Q: What does r²SCAN give for CuAg7Zn4 (P-1, #2)?
A: The average QTAIM atomic volume of Cu is 13.2 Å³, the average QTAIM atomic volume of Ag is 17.3 Å³ and the average QTAIM atomic volume of Zn is 13.4 Å³.

Q: What does r²SCAN give for Cu3SeS2 (Cmcm)?
A: The average QTAIM atomic volume of Cu is 14.1 Å³, the average QTAIM atomic volume of Se is 23.1 Å³ and the average QTAIM atomic volume of S is 21.2 Å³.

Q: What does r²SCAN give for Pd7P (Aea2, #41)?
A: The average QTAIM atomic volume of Pd is 15.3 Å³ and the average QTAIM atomic volume of P is 11.8 Å³.

Task: estimate the r2SCAN+U result for Ba2YCr3O8 (P4/mmm, #123).
Answer: average QTAIM atomic volume of Ba 20.6 Å³, average QTAIM atomic volume of Y 12.1 Å³, average QTAIM atomic volume of Cr 8.4 Å³ and average QTAIM atomic volume of O 12.3 Å³

Task: estimate the r²SCAN result for Mg6GaO8 (Fm-3m, #225).
Answer: average QTAIM atomic volume of Mg 4.5 Å³, average QTAIM atomic volume of Ga 6.7 Å³ and average QTAIM atomic volume of O 14.3 Å³

Q: What does r2SCAN+U give for Ca2AlWO6 (P21/c, #14)?
A: The average QTAIM atomic volume of Ca is 11.2 Å³, the average QTAIM atomic volume of Al is 3.2 Å³, the average QTAIM atomic volume of W is 9.4 Å³ and the average QTAIM atomic volume of O is 12.5 Å³.

Task: estimate the r2SCAN+rVV10 result for K2AgNbS4 (Fddd, #70).
Answer: average QTAIM atomic volume of K 22.2 Å³, average QTAIM atomic volume of Ag 22.1 Å³, average QTAIM atomic volume of Nb 13.8 Å³ and average QTAIM atomic volume of S 33.8 Å³

Q: What does r²SCAN give for HfNb2B6 (P6/mmm, #191)?
A: The average QTAIM atomic volume of Hf is 11.0 Å³, the average QTAIM atomic volume of Nb is 11.7 Å³ and the average QTAIM atomic volume of B is 8.4 Å³.

Task: estimate the r²SCAN result for CaMg2Pd4Sn (R-3m).
Answer: average QTAIM atomic volume of Ca 12.1 Å³, average QTAIM atomic volume of Mg 6.1 Å³, average QTAIM atomic volume of Pd 24.5 Å³ and average QTAIM atomic volume of Sn 18.7 Å³

Q: What does r²SCAN give for WMnRuAl (F-43m, #216)?
A: The average QTAIM atomic volume of W is 15.1 Å³, the average QTAIM atomic volume of Mn is 12.9 Å³, the average QTAIM atomic volume of Ru is 20.1 Å³ and the average QTAIM atomic volume of Al is 5.4 Å³.

Task: estimate the r²SCAN result for CaHfRh (P4/nmm, #129).
Answer: average QTAIM atomic volume of Ca 16.9 Å³, average QTAIM atomic volume of Hf 17.2 Å³ and average QTAIM atomic volume of Rh 39.4 Å³

Task: estimate the r2SCAN+rVV10 result for Fr2YInBr6 (Fm-3m, #225).
Answer: average QTAIM atomic volume of Fr 49.1 Å³, average QTAIM atomic volume of Y 14.4 Å³, average QTAIM atomic volume of In 27.4 Å³ and average QTAIM atomic volume of Br 43.2 Å³